Computed values

PdFe in P6_3/mmc by MACE-MPA-0 (machine-learned potential) => C44 53.16 GPa
Nb4TiC2N3 in R-3m by PET-MAD-S 1.6 (machine-learned potential) => C44 157.9 GPa
Sn3S2Se in P-3m1 by GGA-PBEsol => C44 50.54 GPa, polycrystalline Poisson's ratio ν (Hill average) 0.278, longitudinal wave speed cL in a polycrystal 4.199 km s⁻¹, transverse acoustic velocity vT in polycrystalline form 2.328 km s⁻¹, θD from elastic constants 265.8 K
InZn2LiSe4 in I-42m by PET-OMAD-S (machine-learned potential) => C44 26.68 GPa, polycrystalline Poisson's ratio ν (Hill average) 0.310, longitudinal wave speed cL in a polycrystal 3.853 km s⁻¹, transverse acoustic velocity vT in polycrystalline form 2.020 km s⁻¹, θD from elastic constants 233.6 K
Fe2LiNaP2 in P4mm by MACE-MPA-0 (machine-learned potential) => C44 25.82 GPa
Cd2Zn2S3Se in P3m1 by MACE-MPA-0 (machine-learned potential) => C44 15.50 GPa, polycrystalline Poisson's ratio ν (Hill average) 0.338, longitudinal wave speed cL in a polycrystal 4.217 km s⁻¹, transverse acoustic velocity vT in polycrystalline form 2.087 km s⁻¹, θD from elastic constants 241.4 K
PbHgSc4 in P-6m2 by SevenNet-0 (machine-learned potential) => C44 9.07 GPa
AlTlPAs in P3m1, at the lattice parameters of InAlPAs by PBE+D3 => C44 22.62 GPa, polycrystalline Poisson's ratio ν (Hill average) 0.318, longitudinal wave speed cL in a polycrystal 4.305 km s⁻¹, transverse acoustic velocity vT in polycrystalline form 2.225 km s⁻¹, θD from elastic constants 255.2 K